When the (10-11) surface of mitrofanovite Pt3Te4 [R-3m] (t_film = 6.9 Å) is calculated with PBEsol, the E_vac − EF is 4.74 eV. When the (100) surface of NiFeMn [I4mm] (t_film = 3.6 Å) is calculated with WC, the E_vac − EF is 3.87 eV. We ran WC on the (110) surface of Heusler InCu2Sc (t_film = 9.1 Å) and found that its E_vac − EF is 3.84 eV. When the (001) surface of Nb2HfCN2 [Immm] (t_film = 9.4 Å) is calculated with PBEsol, the E_vac − EF is 3.25 eV.